P–Re pair (neutral atoms, isolated), CM-frame energies, classical scattering off the repulsive wall of the lowest electronic state found
functional: scalar-relativistic MP2
remark: not checked against measurements
MTCS at 100 eV: 3.96 Å²
MTCS at 300 eV: 2.47 Å²

an isolated pair of neutral Zn and Te atoms, lowest electronic state found, classical scattering by the repulsive part of the potential, by centre-of-mass energy
functional: scalar-relativistic r²SCAN
remark: not checked against measurements
MTCS at 100 eV: 4.40 Å²
MTCS at 300 eV: 2.85 Å²
MTCS at 1000 eV: 1.60 Å²
MTCS at 3000 eV: 0.841 Å²

an isolated pair of neutral Kr and Os atoms, lowest electronic state found, classical scattering by the repulsive part of the potential, by centre-of-mass energy
functional: scalar-relativistic PBE0
remark: not checked against measurements
MTCS at 100 eV: 4.97 Å²
MTCS at 300 eV: 3.23 Å²
MTCS at 1000 eV: 1.83 Å²
MTCS at 3000 eV: 1.01 Å²

Ca–Tl pair (neutral atoms, isolated), CM-frame energies, classical scattering off the repulsive wall of the lowest electronic state found
functional: scalar-relativistic PBE0
remark: not checked against measurements
MTCS at 100 eV: 4.88 Å²
MTCS at 300 eV: 2.94 Å²
MTCS at 1000 eV: 1.59 Å²
MTCS at 3000 eV: 0.831 Å²

Sr–Hg pair (neutral atoms, isolated), CM-frame energies, classical scattering off the repulsive wall of the lowest electronic state found
functional: scalar-relativistic ωB97M-V
remark: not checked against measurements
MTCS at 100 eV: 5.44 Å²
MTCS at 300 eV: 3.46 Å²
MTCS at 1000 eV: 1.99 Å²
MTCS at 3000 eV: 1.09 Å²

an isolated pair of neutral Ar and Sr atoms, lowest electronic state found, classical scattering by the repulsive part of the potential, by centre-of-mass energy
functional: scalar-relativistic Hartree-Fock
remark: not checked against measurements
MTCS at 100 eV: 4.66 Å²
MTCS at 300 eV: 2.60 Å²
MTCS at 1000 eV: 1.22 Å²
MTCS at 3000 eV: 0.580 Å²

an isolated pair of neutral He and Re atoms, lowest electronic state found, classical scattering by the repulsive part of the potential, by centre-of-mass energy
functional: scalar-relativistic CCSD(T)
remark: not checked against measurements
MTCS at 100 eV: 1.71 Å²
MTCS at 300 eV: 0.905 Å²
MTCS at 1000 eV: 0.392 Å²
MTCS at 3000 eV: 0.157 Å²

an isolated pair of neutral Sr and Cd atoms, lowest electronic state found, classical scattering by the repulsive part of the potential, by centre-of-mass energy
functional: scalar-relativistic ωB97M-V
remark: not checked against measurements
MTCS at 100 eV: 5.07 Å²
MTCS at 300 eV: 3.16 Å²
MTCS at 1000 eV: 1.79 Å²
MTCS at 3000 eV: 0.940 Å²

Rh–Os pair (neutral atoms, isolated), CM-frame energies, classical scattering off the repulsive wall of the lowest electronic state found
functional: scalar-relativistic CCSD(T)
remark: not checked against measurements; less sure, as one determinant describes the pair poorly
MTCS at 100 eV: 4.83 Å²

an isolated pair of neutral V and Fe atoms, lowest electronic state found, classical scattering by the repulsive part of the potential, by centre-of-mass energy
functional: scalar-relativistic MP2
remark: not checked against measurements; less sure, as one determinant describes the pair poorly; far from CCSD(T), as second order isn't enough
MTCS at 100 eV: 2.72 Å²
MTCS at 300 eV: 1.77 Å²
MTCS at 1000 eV: 0.992 Å²
MTCS at 3000 eV: 0.510 Å²

F–Ba pair (neutral atoms, isolated), CM-frame energies, classical scattering off the repulsive wall of the lowest electronic state found
functional: scalar-relativistic LDA
remark: not checked against measurements
MTCS at 100 eV: 3.17 Å²
MTCS at 300 eV: 2.00 Å²
MTCS at 1000 eV: 0.996 Å²
MTCS at 3000 eV: 0.463 Å²

Ar–Ga pair (neutral atoms, isolated), CM-frame energies, classical scattering off the repulsive wall of the lowest electronic state found
functional: scalar-relativistic r²SCAN
remark: not checked against measurements
MTCS at 100 eV: 3.58 Å²
MTCS at 300 eV: 2.03 Å²
MTCS at 1000 eV: 1.03 Å²
MTCS at 3000 eV: 0.500 Å²

Na–Te pair (neutral atoms, isolated), CM-frame energies, classical scattering off the repulsive wall of the lowest electronic state found
functional: scalar-relativistic r²SCAN
remark: not checked against measurements; the basis may hold a barely bound electron too tightly
MTCS at 3000 eV: 0.514 Å²

an isolated pair of neutral S and Ca atoms, lowest electronic state found, classical scattering by the repulsive part of the potential, by centre-of-mass energy
functional: scalar-relativistic PBE0
remark: not checked against measurements
MTCS at 100 eV: 3.38 Å²
MTCS at 300 eV: 1.96 Å²
MTCS at 1000 eV: 0.865 Å²
MTCS at 3000 eV: 0.376 Å²

Mn–Bi pair (neutral atoms, isolated), CM-frame energies, classical scattering off the repulsive wall of the lowest electronic state found
functional: scalar-relativistic PBE0
remark: not checked against measurements
MTCS at 100 eV: 4.96 Å²
MTCS at 300 eV: 3.08 Å²
MTCS at 1000 eV: 1.68 Å²
MTCS at 3000 eV: 0.915 Å²

F–Ir pair (neutral atoms, isolated), CM-frame energies, classical scattering off the repulsive wall of the lowest electronic state found
functional: scalar-relativistic Hartree-Fock
remark: not checked against measurements
MTCS at 100 eV: 3.06 Å²
MTCS at 300 eV: 1.88 Å²
MTCS at 1000 eV: 1.00 Å²
MTCS at 3000 eV: 0.496 Å²